{"compound": "Ca2In2S5", "space_group": "P-3m1", "system": "at 600 K", "method": "r2SCAN+rVV10", "lattice component of thermal conductivity (κl) [W/(m K)]": 3.4, "kL (no isotope scattering) [W/(m K)]": 3.5, "lattice contribution to the thermal conductivity with 100 nm grains [W/(m K)]": 2.7, "phononic thermal diffusivity [mm²/s]": 2.1, "volumetric specific heat at constant volume [MJ/(m³ K)]": 1.62, "Cv-weighted anharmonic phonon linewidth as % of frequency": 2.8}
{"compound": "DySCl", "space_group": "P21/c", "system": "at 300 K", "method": "r2SCAN", "lattice contribution to the thermal conductivity parallel to a [W/(m K)]": 2.0, "lattice thermal conductivity κl in the b direction [W/(m K)]": 2.8, "lattice part of the thermal conductivity along c [W/(m K)]": 3.2}
{"compound": "A-type praseodymium sesquioxide", "system": "at 300 K", "method": "r2SCAN", "lattice component of thermal conductivity (κl) [W/(m K)]": 5.2, "kL (no isotope scattering) [W/(m K)]": 5.2, "lattice contribution to the thermal conductivity with 100 nm grains [W/(m K)]": 3.8, "phononic thermal diffusivity [mm²/s]": 2.4, "volumetric specific heat at constant volume [MJ/(m³ K)]": 2.18, "Cv-weighted anharmonic phonon linewidth as % of frequency": 3.1}
{"compound": "zinc antimonite", "space_group": "P42/mbc, No. 135", "system": "at 300 K", "method": "r2SCAN", "lattice contribution to the thermal conductivity parallel to a [W/(m K)]": 1.6, "lattice thermal conductivity κl in the b direction [W/(m K)]": 1.6, "lattice part of the thermal conductivity along c [W/(m K)]": 2.7}
{"compound": "Fe-langasite Ba3Fe3TaSi2O14", "system": "at 600 K", "method": "r2SCAN+U", "lattice contribution to the thermal conductivity parallel to a [W/(m K)]": 1.2, "lattice thermal conductivity κl in the b direction [W/(m K)]": 1.2, "lattice part of the thermal conductivity along c [W/(m K)]": 1.6}
{"compound": "ZnMn2GeO6", "space_group": "R3, No. 146", "system": "at 300 K", "method": "r2SCAN+U", "lattice component of thermal conductivity (κl) [W/(m K)]": 6.6, "kL (no isotope scattering) [W/(m K)]": 6.7, "lattice contribution to the thermal conductivity with 100 nm grains [W/(m K)]": 4.2, "phononic thermal diffusivity [mm²/s]": 2.2, "volumetric specific heat at constant volume [MJ/(m³ K)]": 3.07, "Cv-weighted anharmonic phonon linewidth as % of frequency": 1.8}
{"compound": "GaSiS3", "space_group": "P-31m, No. 162", "system": "at 300 K", "method": "r2SCAN+rVV10", "lattice component of thermal conductivity (κl) [W/(m K)]": 3.5, "kL (no isotope scattering) [W/(m K)]": 3.5, "lattice contribution to the thermal conductivity with 100 nm grains [W/(m K)]": 2.4, "phononic thermal diffusivity [mm²/s]": 2.0, "volumetric specific heat at constant volume [MJ/(m³ K)]": 1.78, "Cv-weighted anharmonic phonon linewidth as % of frequency": 3.5}
{"compound": "AgScSi2O6", "space_group": "C2/c, No. 15", "system": "at 300 K", "method": "r2SCAN", "lattice component of thermal conductivity (κl) [W/(m K)]": 3.1, "kL (no isotope scattering) [W/(m K)]": 3.2, "lattice contribution to the thermal conductivity with 100 nm grains [W/(m K)]": 2.8, "phononic thermal diffusivity [mm²/s]": 1.3, "volumetric specific heat at constant volume [MJ/(m³ K)]": 2.42, "Cv-weighted anharmonic phonon linewidth as % of frequency": 2.2}